Simulation summary

crystal  theory  remark  reaction energy for separately adsorbed reactants and products [eV]
the reaction Mo(C6H6)(CO)3* → Mo(CO)3* + C6H6* on Mo(110)  RPBE//rev-vdW-DF2  this method puts whole depositions too far uphill  -0.46